First-principles data

| Compound | Case | Method | Remark | Result |
|---|---|---|---|---|
| Mo(110), with half a layer of O in threefold hollows (2×1) | F atom (bonded to B, and to Mo of the surface) of intact adsorbed BF3, coverage 0.89 per nm² | r2SCAN+rVV10 | - | internuclear distance of the fluorine-boron bond 1.49 Å; d(F–Mo_surf) 2.22 Å; height relative to the topmost heavy atom of the surface before adsorption 1.1 Å |
| transition state 2 of the aqueous-phase Hf(OH)3-OHf(OH)3 + NH3 reaction (Hf–O scission, cluster model of HfO2) | 3 further explicit waters, etchant at 1 mol/L, a path on which the metal first binds the new group; at this point: Hf-O breaks | B3LYP-D4/C-PCM | - | length of the Hf–O bond to the leaving group 3.179 Å; imaginary frequency magnitude 85 cm^-1 |
| reaction AlF3(g) + SiH4(g) → Al(SiH3)F2(g) + HF(g) | - | ωB97X-D3(BJ) | - | entropy change from separated reactants to the transition state on the singlet potential energy surface at 298 K and 1 bar -119.6 J/(mol K); ZPE correction to the singlet barrier height measured from the isolated reactants -1.1 kJ mol⁻¹ |
| amorphous SiO2 with 4.1 OH per nm² | reaction O-H* + Hf(NEtMe)4 → O-Hf(NEtMe)3* + HNEtMe (first ligand exchange), 1.45 nm² cell | transition-state theory on HSE06-D3(BJ)//r2SCAN+rVV10 | r2SCAN+rVV10 missed its lab check on barriers; a barrierless path may exist; a lower path may exist; one patch of a glass that a learned potential made | log10 k_ads→TS (k in s⁻¹) at 100 °C 11.2; log10 k_ads→TS (k in s⁻¹) at 200 °C 11.5; log10 k_ads→TS (k in s⁻¹) at 300 °C 11.7; log10 k_ads→TS (k in s⁻¹) at 400 °C 11.9 |
| amorphous In-Ga-Zn oxide (In:Ga:Zn = 1:3:2) | O atom (bonded to 1 In, 2 Ga and 1 Zn at 1.88 to 2.19 Å), defect-free, quenched sample 3 | LAK on r2SCAN geometries | such values missed their lab check; a learned potential made the glass | ¹⁷O quadrupole coupling constant (C_Q) -2.27 MHz |
| amorphous InGaZnO4 | O atom (bonded to 1 In, 1 Ga and 2 Zn; 2.68 Å from the defect) at interstitial H (charge +1; as a hydroxyl; nearest metals Ga at 2.3 Å, Zn at 2.6 Å, In at 2.8 Å, In at 2.9 Å and In at 3.0 Å) | DFT-r2SCAN | not checked against measurements; a learned potential made the glass; includes a lasting rearrangement of the glass; without the cell's charged background, about 0.2 eV higher per unit of positive charge; with the core hole its sign may differ | initial-state oxygen 1s core-electron binding energy minus its mean value in the film without defects -0.39 eV; ΔEB(O 1s, initial state) with respect to the same site in the defect-free cell -0.15 eV |
| gaseous SOBr2 | name: thionyl bromide | ωB97M-V//ωB97X-D3(BJ) | - | proportion of Br 4p character in the vertically ionised molecular orbital 44 %; proportion of O 2p character in the vertically ionised molecular orbital 31 %; proportion of S 3p character in the vertically ionised molecular orbital 14 %; proportion of S 3s character in the vertically ionised molecular orbital 8 %; RMS radius of the orbital vacated by vertical ionization 2.0 Å |
| perovskite SrTiO3 with 1 Zr for Ti in 4 formula units | (111) film at +2% biaxial strain, space group P1, pseudocubic axes a ≤ b ≤ c | DFT (LDA) | the same calculation in PBEsol on the r2SCAN+rVV10 structure missed its lab check; for one orientation of the dopants | optical dielectric constant along the a axis 5.61; ε∞ (E ∥ b) 5.64; high-frequency relative permittivity parallel to the c axis 5.50 |
| amorphous Si3N4 with 4.3 NH2 and 4.3 NH per nm² | C atom (in C4H8O; bonded to 2 H and 2 C; one of 2 alike) of reacted butanal (inserted into a surface Si-N bond), coverage 0.86 per nm² | HSE06 ΔSCF on r2SCAN+rVV10 geometries | its lab check passed, but had no case like this; one small patch, and a learned potential made the glass; the surface is metastable, as it has a lower form; other products may be lower | C 1s binding energy (referenced to the vacuum level of the adsorbate-free surface, calibrated to one measured line) 289.11 eV |
| CH3C(O)CHC(CH2)O adsorbed on Rh(111) with an B precoverage of 23.5 nm⁻² | 1.57 nm² cell | rev-vdW-DF2 | the surface itself rearranges; the layer has a lower arrangement that the search missed; the search may have missed a lower arrangement of the layer | minimum bond length from adsorbed-species carbon to surface boron 1.62 Å; minimum bond length from adsorbed-species oxygen to surface boron 1.35 Å; d_max(C-C) within the adsorbate 1.53 Å; max. C-O bond length (adsorbate) 1.47 Å |
| bare TiN(100) surface | ordered monolayer of the carboxylic acid C9H18O2 (R-COOH → RCOO* + ½ H2, R = octyl), 4.48 molecules per nm², 2 per cell | optB88-vdW on rev-vdW-DF2 geometries | this kind of calculation missed its lab check; such changes were mostly too negative; noisy by about 0.05 eV | ΔΦ 0.15 eV |
| Mg- and Ta-codoped o-ZrO2 (Pca2₁), Mg at 3.12% and Ta at 6.25% of the cation sublattice | stress-free, one quasi-random Zr29Ta2MgO64 cell | DFT (LDA) | not checked against measurements | Hill-averaged bulk modulus 219 GPa; shear modulus G (VRH) 108 GPa |